First-principles data

TMS-functionalized α-cristobalite SiO2(101) with 2.4 O-TMS and 2.4 OH per nm², Sn atom (in C4H12N2Sn, which has no bond to the surface; bonded to 2 N) of reacted Sn(NMe2)4 (split into C4H12N2Sn (with no bond to the surface), C2H6N (on Si) and C3H9N (with CH3 from the slab, with no bond to the surface)), adsorbed at an areal density of 0.61/nm² | HSE06 ΔSCF on r²SCAN+rVV10 geometries (remark: its lab check passed, but had no case like this; one of several forms of this termination; its calibration, in a metal, may not carry over; other products may be lower) | binding energy E_b of the tin 3d5/2 level with respect to the vacuum level of the surface without adsorbates (calibrated to one measured line) 490.11 eV
reaction WH(Cp)* → WH* + (Cp)* on W(110) | RPBE//rev-vdW-DF2 | activation energy from the adsorbed reactant 1.13 eV
underdense amorphous InGaZnO4 of density 5.24 g/cm³, O atom (bonded to 1 In, 1 Ga and 1 Zn at 1.84 to 2.08 Å) (the lower in coupling of 2 such), pristine structure from quench run 5 | r2SCAN meta-GGA (remark: such values missed their lab check; a learned potential made the glass; the sign means little, as η is near 1) | electric quadrupole coupling constant C_Q of the O-17 nucleus -4.70 MHz | asymmetry η_Q of the quadrupole coupling tensor 0.99
*Mo(CH2CHCH2) → *Mo(CH2CCH2) + *H over Mo(321) | r²SCAN+rVV10//rev-vdW-DF2 (remark: the same calculation in rev-vdW-DF2 missed its lab check) | activation energy from the adsorbed reactant 0.82 eV